Simulation summary

1. W [#229], S_W at a ⟨100⟩-type edge dislocation, Burgers vector b = ⟨100⟩, ξ = ⟨011⟩, glide on (011), linear defect density of 1 per 8.9 Å: GGA-PBEsol nearest-neighbor distance of S in the bulk 2.49 Å, Löwdin charge of S in the bulk 0.04 e